formula	theory	Eg (PBEsol, f bands excluded, Hubbard-I valence) [eV]
alpha-Nd2S3	PBEsol	0.6